Simulation summary

Calculations on CaAuGa (Pnma, No. 62) with r2SCAN+rVV10 yield an E_form of -0.8 eV per atom. With hybrid DFT (HSE06), we obtain for Na3RuH7 (P4_2/mnm, No. 136) an E_form of -0.3 eV per atom. Calculations on Sm6Ge3Se14 (P3, No. 143) with r2SCAN+rVV10 yield an E_form of -1.6 eV per atom. With DFT (r2SCAN), we obtain for Ca2NiSi (Pnma, No. 62) an E_form of -0.4 eV per atom. Calculations on SrMg2F6 (P-31m, No. 162) with DFT (r2SCAN) yield an E_form of -3.9 eV per atom. Calculations on Ag2ZnGeTe4 (I-4, No. 82) with hybrid DFT (HSE06) yield an E_form of -0.3 eV per atom. Calculations on Rb2MgSnTe4 (I-42m, No. 121) with r2SCAN+rVV10 yield an E_form of -0.9 eV per atom. Calculations on brannerite-type zinc metavanadate with DFT (r2SCAN) yield an E_form of -2.3 eV per atom. Calculations on Sr2ScRuO6 (C2/m, No. 12) with DFT (r2SCAN) yield an E_form of -2.8 eV per atom. With DFT (r2SCAN), we obtain for Y3Pd20P6 (Fm-3m) an E_form of -0.8 eV per atom. Calculations on Pd6HgTe2 (I4mm, No. 107) with r2SCAN+rVV10 yield an E_form of -0.3 eV per atom. With r2SCAN+rVV10, we obtain for spinel CuRh2Se4 an E_form of -0.5 eV per atom. With DFT (r2SCAN), we obtain for Ba3ZnAl4 (Pmmn) an E_form of -0.3 eV per atom. With DFT (r2SCAN), we obtain for La4IrO7 (C2/m) an E_form of -3.2 eV per atom. Calculations on ZnPt3O6 (Cmmm, No. 65) with DFT (r2SCAN) yield an E_form of -0.9 eV per atom. Calculations on TlGa(SO4)2 (P321) with r2SCAN+U yield an E_form of -1.6 eV per atom. With DFT (r2SCAN), we obtain for MgAg2Hg (I-4m2) an E_form of -0.1 eV per atom. With DFT (r2SCAN), we obtain for yttrium disilicide (Cmmm, No. 65) an E_form of -0.6 eV per atom. With DFT (r2SCAN), we obtain for Ag2GeO3 (P212121) an E_form of -1.0 eV per atom. With DFT (r2SCAN), we obtain for Y2ThPd (Pnma, No. 62) an E_form of -0.4 eV per atom. With DFT (r2SCAN), we obtain for 10H-silicon carbide (P3m1, No. 156) an E_form of -0.3 eV per atom. Experimentally, SiC (phase not stated) has a formation enthalpy of -65.3 kJ/mol (298 K, marked uncertain). Calculations on Sn2Sb2Se5 (P-3m1, No. 164) with optB86b-vdW yield an E_form of -0.3 eV per atom. In experiments on Sn2Sb2Se5 (phase not stated), the formation enthalpy is -338.6 kJ/mol (298 K, EMF). Calculations on ordered Cd0.75Zn0.25S (Pmn2_1, No. 31) with r2SCAN+rVV10 yield an E_form of -0.8 eV per atom. Calculations on Nb11W5 (Pm-3m, No. 221) with DFT (r2SCAN) yield an E_form of 0.0 eV per atom. Calculations on Ca2Ni2Cu (Immm, No. 71) with r2SCAN+rVV10 yield an E_form of -0.1 eV per atom. With HSE06+D3, we obtain for YBiTe3 (R3m, No. 160) an E_form of -0.9 eV per atom. With DFT (r2SCAN), we obtain for SrAlTaO5 (C2/c, No. 15) an E_form of -3.3 eV per atom. With DFT (r2SCAN), we obtain for KNd2NbO6 (P2_1/c, No. 14) an E_form of -3.2 eV per atom. With r2SCAN+rVV10, we obtain for LiHfS2 (R3m, No. 160) an E_form of -1.7 eV per atom. Calculations on potassium triniobate (P2_1/c, No. 14) with DFT (r2SCAN) yield an E_form of -2.8 eV per atom. Calculations on Fe4Pt (I4/m) with DFT (r2SCAN) yield an E_form of -0.2 eV per atom. Calculations on Cu3NiO6 (Cmmm, No. 65) with DFT (r2SCAN) yield an E_form of -0.6 eV per atom.